Computed values

AM05 run on orthorhombic VCo₂ (Immm, No. 71) finished: net magnetic moment μ = 0.4 Bohr magnetons per atom